## Ta5W6Mo [Immm], (001) surface, 13.5 Å film
r2SCAN meta-GGA results
density of states within about 0.2 eV of the Fermi energy: 0.680 states/eV per atom

## tetragonal Ga4 Mn1 Ru5 [P4/mmm, no. 123]
r2SCAN+rVV10 results
net spin moment: 0.2 Bohr magnetons per atom

## tetragonal Co1 Si4 [I4/mmm, no. 139]
AM05 results
density of states within about 0.4 eV of the Fermi energy: 0.278 states/eV per atom

## orthorhombic Hf1 N8 Ti6 Zr1 [Fmmm, no. 69]
PET-OMat-S (machine-learned potential) results
mean atomic volume: 10 Å³ per atom

## hexagonal Au6 Ca1 Zn6 [P6/mmm, no. 191], neutral Zn(Au) (15-fold site), 39 atoms per supercell, pure elements as reference
r2SCAN+SOC results
remark: doubtful: it includes the strain energy of another functional's geometry
E_form: 0.1 eV

## tetragonal Ga1 P1 [P42/mnm, no. 136], (001) facet, 7.7 Å thick layer
MVS results
ionization potential: 6.0 eV
expt.: Ga1 P1 (F-43m): ionisation energy 6 eV (approximate)

## CuAgPbTe3 [P1]
AM05 results
remark: doubtful: it includes the strain energy of another functional's geometry
mixing enthalpy with respect to Imm2 Cu2PbTe3 and Imm2 Ag2PbTe3: -0.329 meV per atom

## rhombohedral Ir1 O6 Sr4 [R-3c, no. 167], As(O), substitution level 1/24
HSE06 hybrid DFT results
calculated ε(lowest unoccupied) − ε(highest occupied): 1.063 eV
total spin magnetic moment of the cell: 3 μ_B
maximum site-projected spin moment: 0.562 μ_B

## Sr3PdSn3Bi2 [P-62m], (10-10) surface, 7.1 Å film
r2SCAN meta-GGA results
remark: doubtful
work function Φ: 2.7 eV

## tetragonal Ge1 Ni3 [I4/mmm, no. 139], (100) facet, 5.4 Å thick layer
DFT-LDA results
work function Φ: 4.9 eV

## tetragonal La1 P2 Rh2 [I4/mmm, no. 139], (100) facet, 8.3 Å thick layer
HSE06 hybrid DFT results
remark: doubtful: it includes the strain energy of another functional's geometry
surface formation energy: 1.5 J/m2

## tetragonal Fe7 Mn1 [I4/mmm, no. 139]
DFT (PBEsol) results
heat of formation: 0.0 eV atom⁻¹